Computed values

Crystal & Space group & Case & experimental value & Method & Remark & Surface formation energy [J/m²] \\
\hline
(001)-oriented B1 strontia surface & - & d_slab = 10.3 Å & - & PBEsol & - & 0.57 \\
rutile VO2 & P42/mnm & (001) surface, 5.7 Å film & - & PBE & - & 0.97 \\
ZrO2 (zirconium dioxide) & Pca2_1 & (100) face, d_slab = 7.9 Å & ZrO2 (monoclinic, P21/c): mean surface energy = 3.4 J/m² (surface enthalpy, anhydrous surface, averaged over facets, calorimetry on nanoparticles) & r2SCAN & doubtful: it includes the strain energy of another functional's geometry & 1.41 \\
(10-10)-oriented wurtzite boron nitride surface & - & d_slab = 8.9 Å & - & revPBE & doubtful: it includes the strain energy of another functional's geometry & 1.80 \\
(111)-oriented L12 Fe3Pt surface & Pm-3m & d_slab = 4.2 Å & - & WC & doubtful: it includes the strain energy of another functional's geometry & 2.53 \\
(11-20)-oriented LaCuNCl surface & R3m & d_slab = 8.0 Å & - & PET-OMat-S (machine-learned potential) & - & 0.53 \\
(111)-oriented antifluorite lithia surface & - & d_slab = 13.2 Å & - & SevenNet-0 (machine-learned potential) & - & 0.48 \\
WCu5 & P6322 & (10-10) surface, 7.7 Å film & - & PBEsol & - & 2.35 \\
(110)-oriented MgLaAuAl surface & F-43m & d_slab = 7.6 Å & - & PBE & - & 0.81 \\
(110)-oriented rocksalt scandium mononitride surface & - & d_slab = 7.9 Å & - & LDA & doubtful: it includes the strain energy of another functional's geometry & 3.23 \\
Mn2NiAu & P4/mmm & (110) surface, 4.2 Å film & - & PBE & - & 1.30 \\
Ag2TaNbO6 & R-3 & (11-20) surface, 5.5 Å film & - & PBEsol & - & 0.66 \\
Nb2O5 (niobium(V) oxide) & Pmmn & (010) face, d_slab = 6.4 Å & - & r2SCAN+D3(BJ) & - & 0.95 \\
(11-20)-oriented NiAgAl2 surface & R-3m & d_slab = 8.4 Å & - & WC & - & 1.53 \\
(100)-oriented RuCoNiSi6 surface & Imm2 & d_slab = 7.6 Å & - & PBE & - & 1.45 \\
(100)-oriented rutile-type silicon dioxide surface & - & d_slab = 6.3 Å & SiO2 (phase not stated): mean surface energy = 0.287 J/m² (surface free energy in vacuo) & LAK & doubtful: it includes the strain energy of another functional's geometry & 1.31 \\
(11-20)-oriented InGaAs2 surface & P3m1 & d_slab = 4.1 Å & - & BLYP & doubtful: it includes the strain energy of another functional's geometry & 0.22 \\
LiInO2 & I41/amd & (001) surface, 9.5 Å film & - & PBEsol & doubtful: it includes the strain energy of another functional's geometry & 0.95 \\
AgAl4 & R-3m & (10-11) surface, 7.5 Å film & - & MACE-MPA-0 (machine-learned potential) & - & 0.83 \\
(11-20)-oriented Al3NPAs surface & P3m1 & d_slab = 3.7 Å & - & PBEsol & - & 0.36 \\
(100)-oriented Ru2GeSi surface & P2_1 & d_slab = 4.8 Å & - & PBE & - & 1.66 \\
(110)-oriented Heusler FeCo2In surface & Fm-3m & d_slab = 4.2 Å & - & PBEsol & - & 1.71 \\
(100)-oriented GaAl4P5 surface & Imm2 & d_slab = 3.9 Å & - & MACE-MPA-0+D3(BJ) (machine-learned potential) & - & 0.99 \\
(010)-oriented SiGe2N4 surface & P2_1/m & d_slab = 4.5 Å & - & PBEsol & - & 2.46 \\
(100)-oriented LiBGeO4 surface & I-4 & d_slab = 11.3 Å & - & r2SCAN & - & 1.69 \\
(11-20)-oriented wurtzite aluminum nitride surface & P6_3mc & d_slab = 9.4 Å & - & MEAM (force field) & - & 1.78 \\
α-cristobalite GeO2 & P41212 & (001) surface, 7.2 Å film & - & PBEsol+D3(BJ) & doubtful: it includes the strain energy of another functional's geometry & 1.68 \\
(100)-oriented tetragonal lanthanum oxychloride surface & - & d_slab = 6.2 Å & - & r2SCAN & - & 0.84 \\
(0001)-oriented beta-silicon nitride surface & P6_3/m & d_slab = 7.3 Å & Si3N4 (phase not stated): mean surface energy = 1.8 J/m² (powder, clean, not oxidised) & LDA & doubtful: it includes the strain energy of another functional's geometry & 3.07 \\
(11-20)-oriented Al2PAs surface & R3m & d_slab = 5.9 Å & - & PET-OMat-S (machine-learned potential) & - & 0.82 \\
(001)-oriented anatase-type stannic oxide surface & - & d_slab = 5.2 Å & - & PBEsol & doubtful: it includes the strain energy of another functional's geometry & 1.68 \\
ZrTiO4 (zirconium titanate) & P2/c & (001) face, d_slab = 7.7 Å & - & rigid-ion Morse (force field) & - & 1.44 \\